rev-vdW-DF2 run on the reaction TiBr2* → TiBr* + Br* on Si-terminated C54-TiSi2(111) finished: length of the breaking Ti-Br bond in the transition state = 3.43 Å, ν‡ (magnitude of the imaginary frequency, fixed slab) = 69 cm-1, q_Bader(ads) at the TS = 0.20 e, ZPE correction to Ea,fwd = 0.00 eV
rev-vdW-DF2 run on bromine transfer from adsorbed TiBr3 to the Si-terminated TiSi(210) surface (b < c < a setting) to form adsorbed TiBr2 finished: length of the breaking Ti-Br bond in the transition state = 3.28 Å, ν‡ (magnitude of the imaginary frequency, fixed slab) = 47 cm-1, q_Bader(ads) at the TS = -0.56 e, ZPE correction to Ea,fwd = -0.01 eV